With HSE06, we obtain for ordered Hf0.5Ti0.5O2 (space group I4_1md) (+2.4% strain applied along the [001] axis) a lowest zone-center optical phonon frequency (negative if imaginary) of -66.40 1/cm.